DFT results

Na7AgB4O10 (P1) / PBE (remark: doubtful) / hole mass (harmonic mean over directions) 9.040 m_e
Sc2LuAlO6 (scandium lutetium aluminum oxide) (R3) / PBE (remark: doubtful) / hole mass (harmonic mean over directions) 2.117 m_e
WMoS2Se2 (P3m1), ε_biax = -2.4% in the (0001) plane / optB88-vdW (remark: doubtful: the gap is so narrow that the bands may be inverted) / hole mass (harmonic mean over directions) 0.830 m_e
Cd10SSe8Te (Cm) / PBEsol+D3(BJ) (remark: doubtful) / hole mass (harmonic mean over directions) 0.150 m_e
cubic LaAlO3, ε_biax = +0.5% in the (001) plane / PBE+D3(BJ) (remark: doubtful) / hole mass (harmonic mean over directions) 0.912 m_e
MgSO4 (Cmcm), -1.5% biaxial strain in the (001) plane / PBEsol (remark: doubtful) / hole mass (harmonic mean over directions) 2.003 m_e
Cd2Mg2S3Se (P3m1) / PBEsol / hole mass (harmonic mean over directions) 0.469 m_e
AlB5N6 (P-62m), uniaxial [1-100] strain of -1.5% / r²SCAN+D3(BJ) / hole mass (harmonic mean over directions) 1.091 m_e / energy relative to the unstrained cell 4.874 meV/atom / uniaxial stress, positive in tension -10.77 GPa
PbSc2HfO6 (lead scandium hafnium oxide) (P4/mmm) / mBJ (remark: doubtful) / hole mass (harmonic mean over directions) 2.190 m_e
In2Ga3AlN6 (P3m1), -1.6% biaxial strain in the (11-20) plane / PBE / hole mass (harmonic mean over directions) 0.441 m_e / energy relative to the unstrained cell 6.453 meV/atom / mean in-plane stress, positive in tension -4.957 GPa
In3GaAlP5 (indium gallium aluminum phosphide) (Imm2) / r2SCAN / hole mass (harmonic mean over directions) 0.232 m_e
PbS (lead sulfide) (Cmcm) / LDA / hole mass (harmonic mean over directions) 0.190 m_e [experiment: PbS (Fm-3m): hole mass 0.1 m_e (approximate)]
BaSrHfTiO6 (Pmmm), +2% biaxial strain in the (100) plane / PBEsol / hole mass (harmonic mean over directions) 1.334 m_e / energy relative to the unstrained cell 11.90 meV/atom / mean in-plane stress, positive in tension 6.973 GPa
LaBN2 (P-1) / PBEsol (remark: doubtful) / hole mass (harmonic mean over directions) 1.524 m_e
YGaAl2O6 (yttrium gallium aluminum oxide) (Cm) / PBEsol (remark: doubtful) / hole mass (harmonic mean over directions) 3.863 m_e
KLaTi2O6 (potassium lanthanum titanium oxide) (P4/mmm) / PBE (remark: doubtful) / hole mass (harmonic mean over directions) 1.143 m_e
Sr2AlBiO6 (strontium aluminum bismuth oxide) (Fm-3m), at 9 GPa / r2SCAN (remark: doubtful) / hole mass (harmonic mean over directions) 0.942 m_e
Sc3V3N8 (scandium vanadium nitride) (P-6) / r2SCAN (remark: doubtful) / hole mass (harmonic mean over directions) 1.246 m_e
perovskite RbMnF3 (Pm-3m), ε_biax = -1% in the (001) plane / AM05 / hole mass (harmonic mean over directions) 2.986 m_e / largest spin moment on one atom 4.490 μB / energy relative to the unstrained cell 1.388 meV/atom / mean in-plane stress, positive in tension -1.456 GPa
W2MoO9 (P-3m1) / r2SCAN (remark: doubtful) / hole mass (harmonic mean over directions) 1.700 m_e
TiSnS4 (titanium tin sulfide) (P3m1), at 2 GPa / GLLB-SC / hole mass (harmonic mean over directions) 0.654 m_e
Mg5ZnO6 (magnesium zinc oxide) (C2/m), ε_biax = +2.4% in the (001) plane / PBEsol (remark: doubtful) / hole mass (harmonic mean over directions) 2.056 m_e
BaCaW2O8 (I-4), at 5 GPa / PBEsol (remark: doubtful) / hole mass (harmonic mean over directions) 1.782 m_e
BaSnS2 (barium tin sulfide) (P2_1/c) / rev-vdW-DF2 / hole mass (harmonic mean over directions) 0.479 m_e
Ga4TeSeS2 (P3m1), ε_biax = +1.6% in the (0001) plane / PBE+D3(BJ) (remark: doubtful: the gap is so narrow that the bands may be inverted) / hole mass (harmonic mean over directions) 0.211 m_e
TaNbN2 (Pc) / PBEsol (remark: doubtful) / hole mass (harmonic mean over directions) 0.788 m_e
Cu2Cd3P10 (copper cadmium phosphide) (R3m), uniaxial [1-100] strain of +0.5% / PBEsol / hole mass (harmonic mean over directions) 0.312 m_e / energy relative to the unstrained cell 0.173 meV/atom / uniaxial stress, positive in tension 0.631 GPa
CdZnSnO4 (cadmium zinc tin oxide) (Pmc2_1) / PBE (remark: doubtful) / hole mass (harmonic mean over directions) 1.700 m_e
ScCu2GaO4 (P312) / PBEsol / hole mass (harmonic mean over directions) 2.869 m_e
Ba3ZrHf2O9 (barium zirconium hafnium oxide) (P4/mmm) / r2SCAN (remark: doubtful) / hole mass (harmonic mean over directions) 1.259 m_e
Ga5Al3Se8 (gallium aluminum selenide) (P3m1) / PBE+D2 / hole mass (harmonic mean over directions) 0.305 m_e
Ga6AlN7 (gallium aluminum nitride) (C2/m) / PBE (remark: doubtful) / hole mass (harmonic mean over directions) 0.731 m_e